{"formula": "F6 Sn1 Sr1", "sg": "R3̄", "xc": "SG4", "formation energy [eV atom⁻¹]": -3.03}
{"formula": "Ba5 Ca1 O2 Si2", "sg": "Imm2", "xc": "GGA-PBEsol", "formation energy [eV atom⁻¹]": -1.31}
{"formula": "ordered MgS₀.₂Se₀.₈", "sg": "I4/mmm", "xc": "HSE", "formation energy [eV atom⁻¹]": -1.43}
{"formula": "Ag1 Cd1 La1 P2", "sg": "P3m1", "xc": "GGA-PBEsol", "formation energy [eV atom⁻¹]": -0.71}